VRu2Zn in Fm-3m, neutral zinc antisite on the vanadium site, 32 atoms per supercell, pure elements as reference; hybrid DFT (HSE06) (remark: doubtful: it includes the strain energy of another functional's geometry); energy of formation 1.93 eV